Si on Ga's site with added H near the interface of pseudomorphic Al0.25Ga0.75N on GaN(0001) (4.2 Å into the Al0.25Ga0.75N from interface 1, the Ga face, (0001), of GaN against Al0.25Ga0.75N) was studied in hybrid DFT (HSE06) (remark: one site in one model; the passivant doesn't stay bonded at the defect; this method missed its lab check), where its one third of the trace of the 69Ga hyperfine tensor A, atom with the most spin, charge state +1 equals 1855.3 MHz.

Within hybrid DFT (HSE06), interstitial H near the interface of amorphous SiO2 on β-Ga2O3(010) (1.6 Å into the amorphous SiO2 from interface 2, bonded to 1 O at charge +1, bonded to 1 Ga at charge -1) (remark: one site in one model; the H stays a proton, with its electrons on the stack's own atoms; this method missed its lab check) is found to have a one third of the trace of the 69Ga hyperfine tensor A, atom with the most spin, charge state 0 of 3278.5 MHz.